Computed values

Experimentally, TiO2 (Pbca) has a density of 4.14 g/cm³ (brookite, printed as specific gravity). Experimentally, TiO2 (phase not stated) has a cohesive energy of 6.59 eV per atom (atomization enthalpy at 298 K, from measured heats, thermochemical cycle).
Q: What does r²SCAN+rVV10 give for brookite TiO2 [Pbca]?
A: The calculated density is 4.15 g/cm³, the energy relative to the most stable decomposition products is -144 meV atom⁻¹ and the cohesive energy E_c is 6.91 eV atom⁻¹.

Task: estimate the r²SCAN+rVV10 result for Br1 Cl1 Sn1 [Pnma].
Answer: calculated density 4.56 g/cm³, energy relative to the most stable decomposition products -13 meV atom⁻¹ and cohesive energy E_c 3.12 eV atom⁻¹

Q: What does r²SCAN+U give for Ni1 O7 P2 Zn1 [P2_1/c]?
A: The calculated density is 4.16 g/cm³ and the energy relative to the most stable decomposition products is -3 meV atom⁻¹.

Q: What does r2SCAN give for Ir6 Mg1 Si4 [P-6m2]?
A: The calculated density is 13.56 g/cm³, the energy relative to the most stable decomposition products is 9 meV atom⁻¹, the cohesive energy E_c is 6.42 eV atom⁻¹ and the electronic density of states at the Fermi level N(E_F) is 0.28 per eV per atom.

Q: What does r2SCAN give for Sr2CoTeO6 [P21/c]?
A: The calculated density is 6.06 g/cm³, the energy relative to the most stable decomposition products is 11 meV atom⁻¹ and the cohesive energy E_c is 4.90 eV atom⁻¹.

Q: What does r2SCAN give for Ba1 Cs3 Eu4 Mo8 O32 [F222]?
A: The calculated density is 5.21 g/cm³, the energy relative to the most stable decomposition products is -8 meV atom⁻¹, the cohesive energy E_c is 5.67 eV atom⁻¹ and the electronic density of states at the Fermi level N(E_F) is 0.32 per eV per atom.

Task: estimate the r2SCAN result for Ba2 Lu1 Nb1 O6 [Fm-3m].
Answer: calculated density 7.19 g/cm³, energy relative to the most stable decomposition products -85 meV atom⁻¹ and cohesive energy E_c 6.60 eV atom⁻¹

Experiment gives GeSe2 (layered, α-GeS2 type, P21/c) a density of 4.39 g/cm³. Experiment gives GeSe2 (phase not stated) a cohesive energy of 3.14 eV per atom (heats of formation).
Task: estimate the r²SCAN+rVV10 result for GeSe2 [P42/nmc].
Answer: calculated density 4.99 g/cm³, energy relative to the most stable decomposition products 31 meV atom⁻¹ and cohesive energy E_c 3.43 eV atom⁻¹

Task: estimate the r2SCAN result for Pt1 Y1 Zn1 [Pnma].
Answer: calculated density 9.98 g/cm³, energy relative to the most stable decomposition products -68 meV atom⁻¹, cohesive energy E_c 4.79 eV atom⁻¹ and electronic density of states at the Fermi level N(E_F) 0.48 per eV per atom

Task: estimate the r²SCAN+rVV10 result for Ac4 Pt3 Te1 [P6_3/mmc].
Answer: calculated density 10.57 g/cm³, energy relative to the most stable decomposition products -2 meV atom⁻¹, cohesive energy E_c 5.87 eV atom⁻¹ and electronic density of states at the Fermi level N(E_F) 0.19 per eV per atom

Q: What does r²SCAN+rVV10 give for CuGaGeTe4 [I-4]?
A: The calculated density is 5.87 g/cm³, the energy relative to the most stable decomposition products is -6 meV atom⁻¹ and the cohesive energy E_c is 3.24 eV atom⁻¹.

Q: What does PBE0 give for NaIn7Si4F24 [P-43m]?
A: The calculated density is 3.74 g/cm³ and the energy relative to the most stable decomposition products is 24 meV atom⁻¹.

Q: What does r²SCAN+rVV10 give for ScTi2Sn [Cmcm]?
A: The calculated density is 5.48 g/cm³, the energy relative to the most stable decomposition products is 77 meV atom⁻¹, the cohesive energy E_c is 4.76 eV atom⁻¹ and the electronic density of states at the Fermi level N(E_F) is 0.68 per eV per atom.

When Ga1 La1 O3 (perovskite, Pnma) is measured, the density is 7.208 g/cm³ (from unit-cell volume).
Q: What does r2SCAN give for Ga1 La1 O3 [Pm-3m]?
A: The calculated density is 7.31 g/cm³, the energy relative to the most stable decomposition products is 40 meV atom⁻¹ and the cohesive energy E_c is 5.98 eV atom⁻¹.

Task: estimate the r²SCAN+rVV10 result for Cr2 N1 Rh2 [R-3m].
Answer: calculated density 9.45 g/cm³, energy relative to the most stable decomposition products 130 meV atom⁻¹, cohesive energy E_c 5.12 eV atom⁻¹ and electronic density of states at the Fermi level N(E_F) 0.69 per eV per atom

Q: What does r2SCAN give for TiNi6Sb [P4/mmm]?
A: The calculated density is 9.04 g/cm³, the energy relative to the most stable decomposition products is 27 meV atom⁻¹, the cohesive energy E_c is 4.64 eV atom⁻¹ and the electronic density of states at the Fermi level N(E_F) is 0.45 per eV per atom.

Q: What does r²SCAN+U+rVV10 give for In2MoO6 [P42/mnm]?
A: The calculated density is 6.37 g/cm³ and the energy relative to the most stable decomposition products is 41 meV atom⁻¹.

Q: What does r2SCAN give for Gd1 In1 O3 [P6_3/mmc]?
A: The calculated density is 7.32 g/cm³, the energy relative to the most stable decomposition products is 20 meV atom⁻¹ and the cohesive energy E_c is 5.76 eV atom⁻¹.

Q: What does r2SCAN give for Bi3 Mo1 O36 Ta12 [P1]?
A: The calculated density is 8.62 g/cm³, the energy relative to the most stable decomposition products is 48 meV atom⁻¹ and the cohesive energy E_c is 6.81 eV atom⁻¹.

When As1 Ir1 Te1 (pyrite-type derivative) is measured, the density is 11.19 g/cm³ (298 K, X-ray density).
Task: estimate the r²SCAN+rVV10 result for As1 Ir1 Te1 [P2_13].
Answer: calculated density 11.09 g/cm³, energy relative to the most stable decomposition products -64 meV atom⁻¹ and cohesive energy E_c 4.87 eV atom⁻¹

Task: estimate the r2SCAN result for Mo4 V3 W4 [I4/mmm].
Answer: calculated density 12.75 g/cm³, energy relative to the most stable decomposition products 28 meV atom⁻¹, cohesive energy E_c 6.30 eV atom⁻¹ and electronic density of states at the Fermi level N(E_F) 0.47 per eV per atom

Q: What does HSE06 give for CdCo16Ge7O32 [Cm]?
A: The calculated density is 5.87 g/cm³ and the energy relative to the most stable decomposition products is 35 meV atom⁻¹.

Experiment gives CdIn2Se4 (P-42m) a density of 5.54 g/cm³ (direct experimental density, not x-ray).
Q: What does r²SCAN+rVV10 give for spinel CdIn2Se4?
A: The calculated density is 5.92 g/cm³, the energy relative to the most stable decomposition products is -21 meV atom⁻¹ and the cohesive energy E_c is 3.20 eV atom⁻¹.

Q: What does r2SCAN give for Hf4PdCu [Cmmm]?
A: The calculated density is 12.90 g/cm³, the energy relative to the most stable decomposition products is 6 meV atom⁻¹, the cohesive energy E_c is 5.90 eV atom⁻¹ and the electronic density of states at the Fermi level N(E_F) is 0.61 per eV per atom.

Task: estimate the r2SCAN result for ZrTiC [Imma].
Answer: calculated density 5.43 g/cm³, energy relative to the most stable decomposition products 35 meV atom⁻¹, cohesive energy E_c 6.70 eV atom⁻¹ and electronic density of states at the Fermi level N(E_F) 0.34 per eV per atom

Q: What does r2SCAN give for O6 Pb2 Ti1 Zr1 [P4mm]?
A: The calculated density is 7.82 g/cm³, the energy relative to the most stable decomposition products is 21 meV atom⁻¹ and the cohesive energy E_c is 5.93 eV atom⁻¹.

Task: estimate the optB86b-vdW result for As2 Ge2 Se5 [P-3m1].
Answer: calculated density 5.60 g/cm³ and energy relative to the most stable decomposition products 8 meV atom⁻¹

Q: What does r2SCAN give for Ca2BiMnO6 [P21/c]?
A: The calculated density is 5.97 g/cm³, the energy relative to the most stable decomposition products is 70 meV atom⁻¹, the cohesive energy E_c is 4.93 eV atom⁻¹ and the electronic density of states at the Fermi level N(E_F) is 0.18 per eV per atom.

Q: What does r2SCAN give for Ba1 N2 Si1 [Cmce]?
A: The calculated density is 5.27 g/cm³, the energy relative to the most stable decomposition products is -132 meV atom⁻¹ and the cohesive energy E_c is 5.43 eV atom⁻¹.

Task: estimate the r²SCAN+rVV10 result for CsAgS3 [C2/c].
Answer: calculated density 4.12 g/cm³, energy relative to the most stable decomposition products 30 meV atom⁻¹ and cohesive energy E_c 3.19 eV atom⁻¹

Task: estimate the r²SCAN+rVV10 result for In1 Se3 Y1 [Pnma].
Answer: calculated density 6.14 g/cm³, energy relative to the most stable decomposition products 72 meV atom⁻¹ and cohesive energy E_c 4.38 eV atom⁻¹

Q: What does r2SCAN give for C1 Fe2 La2 Si2 [C2/m]?
A: The calculated density is 5.92 g/cm³, the energy relative to the most stable decomposition products is -18 meV atom⁻¹, the cohesive energy E_c is 5.39 eV atom⁻¹ and the electronic density of states at the Fermi level N(E_F) is 0.23 per eV per atom.